Computed values

Q: What does LDA give for AsPSnZn (space group R3m)?
A: The E_form is -0.14 eV atom⁻¹.